Simulation summary

reaction Ru(CH2CHCH2)2(cod)* → Ru(cyclo[CCH2CH2CHCHCH2CH2CH])(CH2CHCH2)2* + H* on Ru(0001) precovered with 1.9 CH2CHCH2 per nm², 1.59 nm² cell, cod: 1,5-cyclooctadiene | harmonic transition-state theory on r2SCAN+rVV10//rev-vdW-DF2 (remark: the same calculation in rev-vdW-DF2 missed its lab check on clean surfaces' barriers; the barrier may be too high, as the path starts above the reactants' lowest state; any barrier to entering the layer is left out; may be too fast, as any rise to the separated fragments isn't counted) | base-10 logarithm of the reaction probability per incident gas molecule at 300 °C, if not blocked by the layer -0.2
the reaction Mo(CH2CHCH2)Cp(CO)2* → Mo(CH2CHCH2)Cp(CO)* + CO* on Mo(321) precovered with 10.8 O per nm², 1.67 nm² cell | harmonic transition-state theory on rev-vdW-DF2 (remark: this method missed its lab check on clean surfaces' barriers; the barrier may be far too high, as the path may not begin at the reactant's lowest pose; the saddle has no imaginary mode on a rigid slab; may be too fast, as any rise to the separated fragments isn't counted) | base-10 logarithm of the reaction probability per incident gas molecule at 300 °C, if not blocked by the layer -12.0